{"compound": "indium gallium selenide In7GaSe8", "space_group": "R3m, #160", "method": "PET-MAD-S 1.6+D3(BJ) (machine-learned potential)", "minimum optical phonon frequency ω_min at the Γ point (imaginary modes negative) [cm-1]": 38.84}
{"compound": "Cd2Hg3S2Te3", "space_group": "R3m", "method": "SevenNet-0 (machine-learned potential)", "minimum optical phonon frequency ω_min at the Γ point (imaginary modes negative) [cm-1]": 14.62}